First-principles data

With DFT-r2SCAN, we obtain for Sc5Ag4Al [P4/mmm] an elastic constant C44 of 53.69 GPa, a Poisson's ratio (Hill average) of 0.313, a longitudinal speed of sound in a polycrystal of 4.890 km/s, a transverse speed of sound in a polycrystal of 2.552 km/s and an elastic Debye temperature of 314.0 K. With HSEsol, we obtain for C18H4Br4N4S4 [P-1] (pressure: 2 GPa) a theoretical smallest direct gap of 1.939 eV. Calculations on Ta3Pt3Cu4 [P3m1] with DFT-r2SCAN yield a density of states within about 0.2 eV of the Fermi level of 0.513 states/eV per atom. Calculations on RhCo3Ni2Cu6 [I4/mmm] with DFT-PBEsol yield a density of 9.617 g/cm³, a mean distance to the nearest neighbour of 2.485 Å, a lattice constant a of 3.515 Å, a lattice constant c of 21.76 Å and a mean distance from the Cu site to its first shell of neighbours of 2.625 Å. With DFT-HSE06, we obtain for PbMgSn2Se4 [Cmmm] a formation energy of -0.7 eV per atom. Calculations on alpha-Mg2C3 (biaxial ε∥ = +2%, (001) plane) with DFT-HSE06 yield a theoretical smallest direct gap of 3.245 eV, a hole mass (harmonic mean over directions) of 1.145 m_e, an energy relative to the unstrained cell of 6.481 meV/atom and a mean in-plane stress, positive in tension of 4.189 GPa. With DFT-PBEsol, we obtain for chalcopyrite CuAlS2 [I-42d] (biaxial ε∥ = +2%, (110) plane) a median energy of the optical transitions of 5.864 eV, an energy relative to the unstrained cell of 6.871 meV/atom and a mean in-plane stress, positive in tension of 3.100 GPa. Calculations on HCl [Pnma] (pressure: 6 GPa) with SCAN yield a hole mass (harmonic mean over directions) of 1.059 m_e. Calculations on BaSrSb2O6 [Cm] with DFT (LDA) yield an electron effective mass of 0.31 electron masses. Calculations on Na4GaCl5 [C2/m] with DFT-HSE06 yield a theoretical smallest direct gap of 4.902 eV. With HSE06+D3(BJ), we obtain for Cu2MoCl6 [R3] a largest spin moment on one atom of 1.765 μB. Calculations on SrScIr2Ga2 [P-3m1] with DFT-HSE06 yield a theoretical band gap of 0.0 eV.